{"formula": "ordered GeSe0.5Te0.5(0 1 0) slab", "sg": "#8", "case": "thickness t = 10.1 Å", "xc": "LDA", "computed minimum direct band gap [eV]": 0.946}